DFT results

polar α-In2Se3-type monolayer In2S3 carrying a GaSe-type AlTe monolayer on top, 1×1 on 1×1 cells, the polar layer strained to fit, as the polar layer's dipole switches from away from GaSe-type AlTe to toward it
functional: HSE06 on r2SCAN+rVV10 geometries
remark: not checked against measurements
change in the mean electrostatic potential at GaSe-type AlTe's atoms relative to the polar layer's: 1.240 V

gas-phase conversion of ReCl5 to Re(OOH)Cl4 via protonolysis by H2O2 with release of HCl
functional: ωB97X-D3(BJ)
r(Re–Cl) of the reacting bond in the first reactant: 2.29 angstrom
Mayer bond order of the reacting Re-Cl bond in the first reactant: 1.04
Hirshfeld stockholder charge of the first reactant's rhenium atom: 0.46 e
H–O interatomic distance for the bond undergoing reaction in the second reactant: 0.97 angstrom
Mayer bond order in reactant 2 of the H–O bond involved in the reaction: 0.98